crystal & theory & remark & result \\
\hline
the reaction CH3CH2C* → CH3CHC* + H* on Ru(0001) & RPBE//rev-vdW-DF2 & - & activation energy from the adsorbed reactant 0.55 eV \\
elementary step BH$_{2}$F* + * → BHF* + H* on Mo(111) & rev-vdW-DF2 & this method missed its lab check & activation energy from the adsorbed reactant 0.24 eV; E$_{a}$,app (from the gas-phase reactant) -1.72 eV \\